DFT results

| formula | symmetry | system | functional | surface energy σ [J/m^2] |
|---|---|---|---|---|
| ZrNi2Si2 | I4/mmm | (112) surface plane, spin-restricted | r²SCAN | 2.11 |